ScHSSe (Cmc21) by AK13 → me* 1.73 m₀
Hg3Pb2S2Te3 (Cm) by DFT (PBEsol) → me* 0.21 m₀
CaIn2GeO6 (R-3) by AK13 → me* 0.47 m₀
SrGe2Te3 (P-3m1) by r2SCAN meta-GGA → me* 0.22 m₀
C9H3BCl4F2N2 (P-1) by r2SCAN+D3(BJ) (remark: doubtful) → me* 3.09 m₀
TaO2 (I41/a) by r2SCAN+D3(BJ) → me* 1.40 m₀
Zr2TiS6 (P-31c) by rev-vdW-DF2 → me* 0.60 m₀
IrSbTe (P213) by r2SCAN meta-GGA (remark: doubtful: two programs disagree under PBEsol) → me* 1.05 m₀
ZrP2O6H2 (P-3m1), biaxial ε∥ = +1.6%, (0001) plane by HLE17 (remark: doubtful) → me* 1.53 m₀
zinc blende beryllium monosulfide, biaxial ε∥ = +0.75%, (111) plane by mBJ → me* 0.40 m₀
monoclinic Cu2SiS3, (001)-plane biaxial strain: +3%, cell clamped out of plane by DFT (PBEsol) → me* 0.18 m₀
PbSn2Se2Te (P3m1) by SCAN+rVV10 → me* 0.41 m₀
Ga2AlB2N5 (R3m), under 9 GPa pressure by vdW-DF3-opt2 → me* 0.42 m₀
RbCN (R3m), lattice parameters set to KCN values by DFT-LDA → me* 0.78 m₀
ScTlF6 (R-3), lattice parameters set to InTlF6 values by DFT (PBEsol) → me* 0.86 m₀
Ga2Zn2O5 (P-3m1) by TASK → me* 0.32 m₀
CB4Cl6O (R3m) by optB86b-vdW → me* 2.85 m₀
CaB4O7 (Cmcm), +3.6% biaxial strain in the (001) plane by r2SCAN meta-GGA → me* 0.75 m₀
CO2 (Pa-3), at 4 GPa by rVV10 → me* 0.77 m₀
Ba3SrO4 (Cmmm) by DFT-LDA (remark: doubtful) → me* 0.50 m₀
InBN2 (P3m1), lattice parameters set to GaBN2 values by rMS-RPBEl → me* 0.29 m₀
MgAsP (Pna21) by r2SCAN meta-GGA → me* 0.49 m₀
GaAl4N2P3 (I-4m2) by r2SCAN meta-GGA (remark: doubtful: the gap is so narrow that the bands may be inverted) → me* 0.15 m₀
Mg4SSe2Te (C222), under uniaxial strain of +0.8% in the [001] direction by DFT (PBEsol) → me* 0.20 m₀